Simulation summary

[DFT (PBEsol)] Ra2TeH2 [I4/mmm, tetragonal]: lowest Γ-point phonon frequency excluding acoustic modes (imaginary reported as negative) = 58.14 cm^-1, mean electronic dielectric constant ε_∞ = 5.909, n_avg (long-wavelength limit, mean over directions) = 2.431
[DD-RSH-CAM] Sc2PbZrO6 [R3, rhombohedral], V_Sc× (site 2 of 2), 70-atom cell: theoretical HOMO-LUMO energy gap ΔE_HL = 2.253 eV, net μ_spin per cell = 1 Bohr magnetons, maximum local spin moment = 0.254 Bohr magnetons
[r2SCAN meta-GGA] MnNi3Ga2(10-10) slab [P-3m1, trigonal], 7.0 Å film: mean density of states in a window of roughly ±0.2 eV centred on E_F = 0.507 states/eV per atom, spin polarisation near the Fermi level = -10.41 %, maximum local spin moment = 3.825 Bohr magnetons
[r2SCAN meta-GGA] MnBiSe2I [C2/m, monoclinic], Sb_Bi, 1 in 6 (remark: not the ground state): cell length a = 13.50 angstrom, unit-cell edge length b = 4.105 angstrom, unit-cell parameter c = 10.23 angstrom, mean dopant-site bond length (CN = 5) = 2.920 angstrom, volume change per atom = -0.084 %
[r2SCAN meta-GGA] MgSiO3 post-perovskite [Cmcm], Nb substituting for Si, 1 in 12: theoretical maximum gap around the Fermi energy = 2.512 eV, theoretical HOMO-LUMO energy gap ΔE_HL = 1.216 eV; vs experiment: undoped MgSiO3 (enstatite, Pbca): band gap 8.8 eV (300 K, normal-incidence specular reflectance)
[HSE06 hybrid DFT] YAl, film, in (001) orientation,, about 11 Å thick, with In for the outermost Al: mean density of states in a window of roughly ±0.2 eV centred on E_F = 0.606 states/eV per atom
[r2SCAN meta-GGA] YPd2Au8(100) slab [C2/m, monoclinic], 7.2 Å film (remark: doubtful): mean density of states in a window of roughly ±0.2 eV centred on E_F = 0.388 states/eV per atom
[PBEsol+DMFT] Cr2B [I4/mcm, tetragonal], Cl_B, 25% Cl: largest persistent d-electron local moment in the paramagnet = 0.288 Bohr magnetons, maximum instantaneous local moment of a d shell = 1.994 Bohr magnetons
[HSE06 hybrid DFT] wurtzite-stannite Cu2ZnSiSe4, Fe_Zn, 1 in 4: theoretical maximum gap around the Fermi energy = 1.737 eV, theoretical HOMO-LUMO energy gap ΔE_HL = 1.737 eV, net μ_spin per cell = 4 Bohr magnetons, maximum local spin moment = 3.569 Bohr magnetons; vs experiment: undoped Cu2ZnSiSe4 (wurtz-stannite, Pmn21): band gap 2.15 eV (indirect, E perpendicular to c, extrapolated to 0 K)
[HSE06 hybrid DFT] In7N6As [P1], neutral N vacancy (site 3 of 6), 28-atom cell: mean density of states in a window of roughly ±0.4 eV centred on E_F = 0.128 states/eV per atom
[DFT (PBEsol)] Fe2Pt2Ni3 [I4/mmm], (101) surface, 7.8 Å film: net spin moment = 1.18 μ_B/atom
[HSE06 hybrid DFT] Sc2S3 [Fddd], Ge substituting for S (site 2 of 2), 1 in 24: theoretical maximum gap around the Fermi energy = 0.878 eV, theoretical HOMO-LUMO energy gap ΔE_HL = 0.878 eV, net μ_spin per cell = 2 Bohr magnetons, maximum local spin moment = 0.718 Bohr magnetons; vs experiment: undoped Sc2S3 (Fddd): band gap 2.8 eV